At the hybrid DFT (HSE06) level, Cu₂ZnGeTe₄ (I4̄, tetragonal) (remark: doubtful) shows a calculated widest gap near the Fermi level of 0.597 eV.

According to DFT (r2SCAN), the (10-10) surface of Sr2Cu3Al6 (P-62m) (20.1 Å film) (remark: doubtful) has a density of states within about 0.2 eV of the Fermi level of 0.320 states/eV per atom.